DFT results

HF-promoted aqueous hydrolysis of SiH$_3$-Br at the Si-Br bond, 3 additional explicit H₂O, etchant at 1 mol L⁻¹, associative reaction path by ωB97M-V/C-PCM//B3LYP-D4 (remark: this method missed its lab check; no saddle was found, so a constrained structure stands in for it) => Gibbs energy of the first transition state relative to the separated reactants (Si-O forms, 25 °C) 33.1 kJ/mol
aqueous cleavage of the Si-O bond of Si(OH)2-O in the ring Si(OH)2O(SiH2O)4 (a cluster model of SiO2) by H3PO4, 3 additional explicit H₂O, etchant at 1 mol L⁻¹, associative reaction path by PBE0-D3(BJ)/SMD//B3LYP-D4 (remark: this method missed its lab check; in ωB97M-V/SMD it lies below a neighboring minimum, so is no barrier from that side) => Gibbs energy of the first transition state relative to the separated reactants (Si-O forms, 25 °C) 48.1 kJ/mol
aqueous cleavage of the Si-O bond of Si(CH(CH3)2)(OH)2-OSiH3 (a cluster model of a low-k film or a silane's monolayer) by water, associative pathway in pure water, 3 extra explicit H2O by ωB97M-V/SMD//B3LYP-D4 (remark: this method missed its lab check; in ωB97M-V/SMD it lies below a neighboring minimum, so is no barrier from that side) => Gibbs energy of the first transition state relative to the separated reactants (Si-O forms and 2 H transfers, 25 °C) 107.0 kJ/mol, Gibbs energy of the second transition state relative to the separated reactants (Si-O breaks and H transfer, 25 °C) 103.7 kJ/mol
the aqueous cleavage of the Ge-O bond of GeH3-OH by F⁻, 3 further explicit waters, etchant at 1 mol/L, associative path by ωB97M-V/SMD//B3LYP-D4 (remark: this method missed its lab check; no saddle was found, so a constrained structure stands in for it) => Gibbs energy of the first transition state relative to the separated reactants (Ge-F forms, 25 °C) 47.8 kJ/mol, Gibbs energy of the second transition state relative to the separated reactants (Ge-O breaks and H transfer, 25 °C) 85.1 kJ/mol
breaking of the Si–O bond in the SiO$_2$ model compound Si(OSiH$_3$)F$_2$-OSiH$_3$ by the HO$_2$⁻ ion (its O–O bond remaining unbroken) under aqueous conditions, 3 additional explicit H₂O, etchant at 1 mol L⁻¹, associative reaction path by r2SCAN-D4/SMD//B3LYP-D4 (remark: this method missed its lab check; no saddle was found, so a constrained structure stands in for it) => Gibbs energy of the first transition state relative to the separated reactants (Si-O forms, 25 °C) 25.7 kJ/mol